First-principles data

| formula | system | theory | remark | result |
|---|---|---|---|---|
| CCHCHC_ads on molybdenum (110) | - | r2SCAN+rVV10//rev-vdW-DF2 | the same calculation in rev-vdW-DF2 missed its lab check | formation energy (against CH4(g) and H2(g)) 3.38 eV |
| AlF2 adsorbed on the Al-terminated Al3Ti(110) surface | - | rev-vdW-DF2 | this method missed its lab check | formation energy (against Al(s), HF(g) and H2(g)) -3.84 eV |
| Si(CH3)(N(C(CH3)(NCH3))(CH3)) adsorbed on Ir(111) | - | r2SCAN+rVV10//rev-vdW-DF2 | the same calculation in rev-vdW-DF2 missed its lab check | formation energy (against CH4(g), NH3(g), SiH4(g) and H2(g)) 1.03 eV |
| CH2CH_ads on nickel (111) | - | rev-vdW-DF2 | this method missed its lab check | formation energy (against CH4(g) and H2(g)) 1.82 eV |
| Al(CH3CH(CH2)CH3)3F adsorbed on Al-terminated Al3Ta(110) | - | RPBE//rev-vdW-DF2 | the same calculation in rev-vdW-DF2 missed its lab check | formation energy (against Al(s), CH4(g), HF(g) and H2(g)) 8.02 eV |
| O-site N in amorphous In-Ga mixed oxide ([In]:[Ga] = 3:1) | O site, originally CN = 3 with r(O–Ga) = 1.81, 1.99 Å and r(O–In) = 2.10 Å, EC − EF = 0, w.r.t. ½N2 and ½O2 | HISS | a learned potential made the glass; not checked against measurements, and a related check on crystals missed; one site in one model | formation energy (charge +1) 5.27 eV |
| Mo(CH3C(CH2)(CH3)N)((CH3)3CN)(N(CH3)2)2 adsorbed on Si-terminated hexagonal MoSi2(10-11) | - | optB88-vdW//rev-vdW-DF2 | the same calculation in rev-vdW-DF2 missed its lab check; some starts fell apart, so it may be short-lived | formation energy (against Mo(s), CH4(g), NH3(g) and H2(g)) 7.60 eV |
| atomic oxygen on the (0001) surface of ruthenium precovered with 1.9 ethylcyclopentadienyl groups per square nanometer | surface cell area 1.59 nm² | rev-vdW-DF2 | this method missed its lab check on clean surfaces | formation energy (against H2O(g) and H2(g)) -0.52 eV |